P_Si at the PdSi(001)/Si(111) interface, 1.3·10¹⁴ at./cm²; r²SCAN (remark: a nearly equal site gives another shift; an idealized interface; this method failed its lab check); n-type SBH modulation by the interfacial dopant, relative to the undoped contact: 0.04 eV
junction between β-Al$_{0.75}$Ga$_{1.25}$O$_{3}$ and β-Al$_{1.25}$Ga$_{0.75}$O$_{3}$ on β-Al$_{0.75}$Ga$_{1.25}$O$_{3}$(010); a dielectric-dependent hybrid+SOC (remark: this method failed a lab check: barrier for holes); valence-band offset (β-Al$_{0.75}$Ga$_{1.25}$O$_{3}$ minus β-Al$_{1.25}$Ga$_{0.75}$O$_{3}$): 0.078 eV
AgGaTe$_{2}$(110)/GaSb(110) heterojunction; r2SCAN+rVV10 (remark: not checked against measurements); valence-band offset (AgGaTe$_{2}$ minus GaSb): -0.43 eV; conduction-band offset (AgGaTe$_{2}$ minus GaSb): -0.10 eV
Nb$_{3}$Te(100)/ZnP$_{2}$(001) Schottky contact; r2SCAN+rVV10 with HSE06 band edges (remark: this method failed a lab check: a barrier's change between two metals on one substrate); Schottky barrier to the conduction band: 0.99 eV; Schottky barrier to the valence band: 1.14 eV
NiS(11$\bar{2}$0)/CrN(100) junction; r2SCAN+rVV10 (remark: this method failed a lab check: work of separation); work of separation: 1.43 J/m^2
ScGa/Ga$_{2}$AsSb(001) stack; r2SCAN with HSE06 band edges (remark: this method failed its lab check); Schottky barrier to the conduction band: -0.07 eV; Schottky barrier to the valence band: 0.48 eV
Zr$_{2}$InN(0001)/MgB$_{7}$(001) junction; r2SCAN+rVV10; shortest film–substrate distance: 2.30 Å; interface dipole barrier: 0.65 eV
Ta(110)/MoC(10$\bar{1}$0) junction; r2SCAN+rVV10; work of separation: 6.28 J/m^2; shortest film–substrate distance: 2.16 Å; Φ(Ta) − Φ(MoC): -0.51 eV
amorphous P2Si2O9 on 4H-SiC; r²SCAN (remark: a learned potential made the glass); insulator mass density ρ: 2.057 g cm⁻³; ion-clamped dielectric constant of the insulator: 2.039
Al$_{2}$O$_{3}$/largely disordered Pb$_{3}$Nb interface, with 2 interfacial O atoms per nm²; r²SCAN (remark: a learned potential made the glass; this method failed its lab check); EWF: 4.433 eV
TaSe$_{3}$(10$\bar{1}$)/LaSb$_{5}$O$_{12}$(10$\bar{1}$1) Schottky contact; r2SCAN+rVV10 with HSE06 band edges (remark: this method failed a lab check: a barrier's change between two metals on one substrate); Schottky barrier to the conduction band: 3.30 eV; Schottky barrier to the valence band: 1.40 eV
PtSb(10$\bar{1}$0)/NaMgF$_{3}$(010) junction; r2SCAN+rVV10; shortest film–substrate distance: 3.01 Å; interface dipole barrier: 0.29 eV
Rh(001) on top of TaN(001) (rock salt structure); r2SCAN+rVV10; interfacial distance: 1.94 Å
junction between MgSe and Cd$_{0.75}$Mg$_{0.25}$S on InP(001); HSE06+SOC; conduction-band offset (Cd$_{0.75}$Mg$_{0.25}$S minus MgSe): -0.937 eV; valence-band offset (MgSe minus Cd$_{0.75}$Mg$_{0.25}$S): -0.050 eV; calculated band gap of MgSe: 3.524 eV; calculated band gap of Cd$_{0.75}$Mg$_{0.25}$S: 2.536 eV
AlAs(110)/TiNiSn(110) heterojunction; r2SCAN+rVV10 with HSE06 band edges; valence-band offset (AlAs minus TiNiSn): -0.95 eV; conduction-band offset (AlAs minus TiNiSn): 0.43 eV
Fe$_{4}$N(111)/Rb$_{2}$S(111) Schottky contact; r2SCAN+rVV10 with HSE06 band edges (remark: this method failed a lab check: a barrier's change between two metals on one substrate); Schottky barrier to the conduction band: 2.45 eV; Schottky barrier to the valence band: 0.51 eV
P-3m1 SnS2(0001) on Fm-3m Mg2Si(110); r2SCAN+rVV10 with HSE06 band edges; valence-band offset (SnS$_{2}$ minus Mg$_{2}$Si): -1.59 eV; conduction-band offset (SnS$_{2}$ minus Mg$_{2}$Si): 0.16 eV
amorphous B0.9Si0.1O1.13N0.28 on GaAs; r2SCAN with hybrid band edges (remark: a learned potential made the glass; this method failed its lab check); conduction-band offset (B$_{0.9}$Si$_{0.1}$O$_{1.13}$N$_{0.28}$ minus GaAs): 4.217 eV; valence-band offset (GaAs minus B$_{0.9}$Si$_{0.1}$O$_{1.13}$N$_{0.28}$): 3.019 eV
Fd-3m Gd2Sn2O7(110) on F-43m TiPtGe(110); r2SCAN+rVV10; work of separation: 1.80 J/m^2; shortest film–substrate distance: 1.84 Å; interface dipole barrier: -0.85 eV
Li(110) on top of Ta$_{2}$Si(101) (CuAl2 structure); r2SCAN+rVV10; work of separation: 2.29 J/m^2; work of adhesion W$_{ad}$ (at most 2γ_metal): 1.10 J/m^2; wetting angle: 0 degrees; interfacial distance: 1.86 Å
NiSb on 6H-SiC(0001); r2SCAN with HSE06 band edges (remark: this method failed its lab check); Schottky barrier to the conduction band: 0.90 eV; Schottky barrier to the valence band: 2.01 eV
Mg impurity on a mixed (Ga,In) site at the interface between TiN(001) and In$_{0.5}$Ga$_{0.5}$As(001), 1.44·10¹⁴ at./cm²; HSE (remark: the Fermi level reaches a band edge; includes band bending; a coarse k-mesh; an idealized interface; the same calculation in r2SCAN failed its lab check on Si and Ge); n-type SBH modulation by the interfacial dopant, relative to the undoped contact: 0.98 eV
TaNi$_{2}$/AlGaN$_{2}$(0001) stack; r²SCAN; interfacial energy: 0.62 J/m^2
InP with a TiO$_{2}$ overlayer; r2SCAN with hybrid band edges (remark: a learned potential made the glass; this method failed its lab check); conduction-band offset (TiO$_{2}$ minus InP): 1.277 eV; valence-band offset (InP minus TiO$_{2}$): 2.055 eV